Computed values

Formula; Symmetry; System; Functional; Remark; Result
ordered AlSb0.5As0.5; P-4m2, no. 115; Rh_Al, alloy with an ordered atomic arrangement; DD-RSH-CAM; "spin-orbit coupling matters here, and is left out; less sure for a partly filled d or f shell"; "E(+1/0) - E_VBM 0.14 eV; E_CBM - E(+1/0) 1.28 eV; E(0/−1) - E_VBM 1.05 eV; E_CBM - E(0/−1) 0.37 eV"
α-quartz O2Si; P3221, no. 154; Hf_Si–C_O center, ground-state configuration in each charge state; HSE06 hybrid DFT; "depends on the cell's size; the supercell may bias an open shell's anisotropy; not checked against measurements"; "rate of change of the formation energy with equibiaxial tensile strain in (001), charge +1, Fermi level at the top of the valence band -87 meV/%; rate of change of the formation energy with uniaxial-stress tensile strain along [100], q = +1, Fermi energy at the valence band edge, lowest value over orientations -128 meV/%; strain coefficient of the formation energy (tension positive) for uniaxial loading along [100] with free lateral relaxation, most positive over orientations, charge +1, Fermi level at E_V 55 meV/%"